* Al3 In1 N4(11-20) (space group P3m1, trigonal), d_slab = 8.0 Å: DFT-LDA valence band maximum below the vacuum level 5.64 eV
* In4 S1 Se3 (space group Cm, monoclinic), sheet, 2 monolayers: PBE+D3(BJ) cleaving energy 0.30 J/m^2
* tungsten phosphide (space group P-6m2, hexagonal): DFT-LDA near-Fermi-level density of states (DOS, window half-width ≈ 0.2 eV) 0.382 states/eV per atom, average vF 6.823 10⁵ m/s
* Mg1 N2 Zr1 (space group R-3m, rhombohedral), substitutional indium on the magnesium site, 1/7 substitution: MACE-MPA-0 (machine-learned potential) substitution energy E_sub 2.55 eV
* ScGaN2 (space group P3m1), neutral Ga vacancy, 36-atom cell, from the pure elements: PET-OMat-S (machine-learned potential) energy of formation 6.59 eV
* Pt1 S1 Se1 (space group P-3m1, trigonal): PBE+D3(BJ) heat of formation -0.40 eV/atom
* Al1 Cu2 In1 O4(10-10) (space group P-3m1, trigonal), d_slab = 8.0 Å: r2SCAN meta-GGA electron affinity χ 4.17 eV
* Fe2Co (space group Fmmm), (010) surface, 9.9 Å film: DFT (PBEsol) total magnetic moment per atom 2.30 μ_B/atom